La6MoO12 (space group R-3) by DFT (r2SCAN) -> computed bandgap energy 2.78 eV
BaSrCaH4Cl2 (space group I4mm) by DD-RSH-CAM with spin-orbit coupling -> computed bandgap energy 4.67 eV
Cs2Li2SeS (space group P-6m2) by hybrid DFT (HSE06) -> computed bandgap energy 2.94 eV
Sr10Ca2Ga4Al10O32Te (space group I-4) by DD-r²SCANH with spin-orbit coupling -> computed bandgap energy 3.38 eV
Ba3Hf2TaNbO12 (space group Cmme) by hybrid DFT (HSE06) -> computed bandgap energy 4.05 eV
Y4Te3S3 (space group R3m) by HSE06+D3 -> computed bandgap energy 0.89 eV
CuAu-I ordered InGaAs2 by HSE06 with spin-orbit coupling -> computed bandgap energy 0.58 eV; vs experimental value: Ga0.5In0.5As (alloy, F-43m): band gap 0.72 eV (polycrystal, 300 K, direct, n = 5e16 to 2.5e18 cm-3, photoconductivity)
Sr2CaAl2As2P2 (space group C2/c), start: r²SCAN by GW (G₀W₀@r²SCAN) -> computed bandgap energy 2.35 eV
Be2SbI (space group Pna21) by hybrid DFT (HSE06) -> computed bandgap energy 2.54 eV
K2BaSiTe4 (space group P-421c) by hybrid DFT (HSE06) -> computed bandgap energy 1.90 eV
Mg3V2O8 (space group Cmce) by hybrid DFT (HSE06) -> computed bandgap energy 4.98 eV; vs experimental value: optical gap 3.85 eV (fundamental absorption boundary, optical absorption)
MgSb2S4 (space group Pnma) by hybrid DFT (HSE06) -> computed bandgap energy 1.96 eV
PtGe2 (space group Cmce) by DFT (r2SCAN) -> computed bandgap energy 0.00 eV; vs experimental value: PtGe2 (Pnnm): band gap 0 eV (metallic, no gap)
LuZn8Co15S32 (space group R-3m) by hybrid DFT (HSE06) -> computed bandgap energy 1.61 eV
Li8Cd4InSn2SbTe16 (space group Pm) by r²SCAN+rVV10 -> computed bandgap energy 0.48 eV
BaSrTiO4 (space group Pnma) by hybrid DFT (HSE06) -> computed bandgap energy 3.46 eV
SnGeTe2 (space group R3m) by hybrid DFT (HSE06) -> computed bandgap energy 0.57 eV
Li3Nb2VO6 (space group Cmcm) by r²SCANh -> computed bandgap energy 1.88 eV
Li2MgSnS4 (space group Pc) by hybrid DFT (HSE06) -> computed bandgap energy 3.67 eV
Sc2NS (space group P63/mmc) by DFT (r2SCAN) -> computed bandgap energy 0.00 eV
K7Sc8SbSe18 (space group C2/m) by hybrid DFT (HSE06) -> computed bandgap energy 0.49 eV
HfSnN2 (space group R-3m) by DFT (r2SCAN) -> computed bandgap energy 0.00 eV
BeZnSi2P4 (space group Pc) by hybrid DFT (HSE06) -> computed bandgap energy 2.03 eV
TbEr3Br6 (space group P2/m) by r²SCAN+rVV10 (remark: 4f levels left out) -> computed bandgap energy 0.93 eV